Simulation summary

According to rev-vdW-DF2, NbMoO5 (Amm2) (at 8 GPa) has a magnetization M of 0.08 μB/atom.
According to DFT-PBEsol, MnHg2Sn2 (Fmmm) has a magnetization M of 0.18 μB/atom.
In experiments on Co (Fm-3m), the saturation moment per atom is 1.7 μB (fcc, bulk phase value). At the DFT-PBE level, face-centered cubic cobalt metal shows a magnetization M of 1.68 μB/atom.
At the DFT-r2SCAN level, CoZnTe2 (P-4m2) shows a magnetization M of 0.00 μB/atom.